Calculated properties

With full matrix elements in PBEsol, on HSE06's bands, we obtain for sphalerite ZnTe (carriers: holes) a mobility of holes computed using the full matrix elements of 150 cm²/(V s).

Calculations on NaTbTl$_{4}$Pb$_{2}$ (I4/mmm, No. 139) with PBEsol yield a mass per unit volume of 10.94 g/cm^3 and a N(E$_{F}$) of 0.44 per eV per atom.